DFT (PBEsol) gives tetragonal AgCo₄ (No. 87) (ε_biax = +1.5% in the (001) plane) a strain along the (001) plane normal of -2.037 %.
r2SCAN meta-GGA predicts that Sn2CrTe2F2 (P-4m2) (+4.5% biaxial strain in the (001) plane) (remark: not the ground state) has a strain along the (001) plane normal of -5.276 %.
r2SCAN meta-GGA predicts that V2Sn (I4/mmm) (+3% biaxial strain in the (001) plane) has a strain along the (001) plane normal of -2.918 %.
HSE06 hybrid DFT predicts that tetragonal zinc orthotitanate (ε_biax = +0.75% in the (001) plane) has a strain along the (001) plane normal of -0.969 %.
r2SCAN meta-GGA gives tetragonal BaCdPt (No. 129) (ε_biax = +2.4% in the (001) plane) a strain along the (001) plane normal of -3.142 %.
r2SCAN meta-GGA predicts that W3Si2 (P4/mbm) (-1% biaxial strain in the (001) plane) has a strain along the (001) plane normal of 1.196 %.
r2SCAN+D3(BJ) gives tetragonal Nb₃Se₂ (No. 139) (ε_biax = +2% in the (001) plane) a strain along the (001) plane normal of -1.065 %.
DFT (PBEsol) predicts that orthorhombic UPt (No. 63) (ε_biax = +3.6% in the (001) plane) has a strain along the (001) plane normal of -5.333 %.
r2SCAN meta-GGA gives tetragonal Mn₈Ge (No. 139) (ε_biax = -1.6% in the (001) plane) a strain along the (001) plane normal of 2.001 %.
r2SCAN meta-GGA gives tetragonal Ag₈Ni (No. 139) (ε_biax = +1.5% in the (001) plane) a strain along the (001) plane normal of -2.265 %.
r2SCAN meta-GGA predicts that tetragonal PrMo₂Si₂C (No. 123) (ε_biax = -1.5% in the (001) plane) has a strain along the (001) plane normal of 0.912 %.
rev-vdW-DF2 predicts that SnPbSeTe (P4/nmm) (+1.5% biaxial strain in the (001) plane) has a strain along the (001) plane normal of -0.092 %.
HSE06 hybrid DFT predicts that Ag2ZnSiS4 (I-4) (-4.5% biaxial strain in the (001) plane) has a strain along the (001) plane normal of 6.201 %.
r2SCAN meta-GGA predicts that tetragonal MoRh (No. 123) (ε_biax = -1.6% in the (001) plane) has a strain along the (001) plane normal of 1.397 %.
HSE06 hybrid DFT predicts that tetragonal AgAuZnSiS₄ (No. 82) (ε_biax = +2% in the (001) plane) has a strain along the (001) plane normal of -2.410 %.
r2SCAN meta-GGA gives tetragonal Zr₈W (No. 139) (ε_biax = -0.5% in the (001) plane) a strain along the (001) plane normal of 0.669 %.
DFT (PBEsol) gives tetragonal V₅MnFe₄ (No. 123) (ε_biax = +3% in the (001) plane) a strain along the (001) plane normal of -3.207 %.
HSE06 hybrid DFT predicts that tetragonal K₂LiScBr₆ (No. 87) (ε_biax = -0.75% in the (001) plane) has a strain along the (001) plane normal of 0.808 %.
r2SCAN meta-GGA gives tetragonal Ti₃AuIn₂ (No. 123) (ε_biax = -3% in the (001) plane) a strain along the (001) plane normal of 3.472 %.
r2SCAN meta-GGA predicts that tetragonal Ru₄CoPtAl₆ (No. 123) (ε_biax = -0.5% in the (001) plane) has a strain along the (001) plane normal of 0.408 %.
r2SCAN meta-GGA gives tetragonal TiRh (ε_biax = -1% in the (001) plane) a strain along the (001) plane normal of 1.231 %.
r2SCAN meta-GGA gives tetragonal Pt₃HgIn₂ (No. 123) (ε_biax = +4.5% in the (001) plane) a strain along the (001) plane normal of -8.070 %.
DFT (PBEsol) predicts that tetragonal Gd₂AgZn (No. 123) (ε_biax = -1% in the (001) plane) has a strain along the (001) plane normal of 1.289 %.
r2SCAN meta-GGA gives tetragonal Sr₂Zn₃Ga₄Si (No. 115) (ε_biax = +1.6% in the (001) plane) a strain along the (001) plane normal of -1.050 %.
r2SCAN meta-GGA gives tetragonal ZrHg₂Sb (No. 119) (ε_biax = -0.8% in the (001) plane) a strain along the (001) plane normal of 0.783 %.
DFT (PBEsol) predicts that tetragonal ZrWCoSi₂ (No. 119) (ε_biax = +3% in the (001) plane) has a strain along the (001) plane normal of -3.295 %.
DFT (PBEsol) gives tetragonal dicobalt boride (No. 140) (ε_biax = +2.4% in the (001) plane) a strain along the (001) plane normal of -2.542 %.
DFT (PBEsol) predicts that tetragonal Fe₆Ga₂N (No. 123) (ε_biax = +2.4% in the (001) plane) has a strain along the (001) plane normal of -3.671 %.
r2SCAN meta-GGA gives tetragonal Cd₄ZnS₅ (No. 119) (ε_biax = -0.8% in the (001) plane) a strain along the (001) plane normal of 1.106 %.
r2SCAN+rVV10 gives tetragonal CuSn₃O₄ (No. 99) (ε_biax = +2% in the (001) plane) a strain along the (001) plane normal of -2.267 %.
r2SCAN meta-GGA predicts that Ge9Sn (I-4) (+1.6% biaxial strain in the (001) plane) has a strain along the (001) plane normal of -1.156 %.
r2SCAN meta-GGA predicts that tetragonal Ba₂CoAuN (No. 123) (ε_biax = -1% in the (001) plane) has a strain along the (001) plane normal of 0.233 %.